First-principles data

[DFT (r2SCAN)] Mn2Pt9Ga [P4/mmm]: average Bader volume of Mn = 9.6 Å3, average Bader volume of Pt = 16.7 Å3, average Bader volume of Ga = 10.2 Å3
[DFT (r2SCAN)] RhZnGe [P4/nmm, no. 129]: average Bader volume of Rh = 17.3 Å3, average Bader volume of Zn = 12.6 Å3, average Bader volume of Ge = 14.5 Å3